C10H8ClN3O4 (P-1, no. 2)
functional: DFT-r2SCAN
r2SCAN gap without SOC: 2.00 eV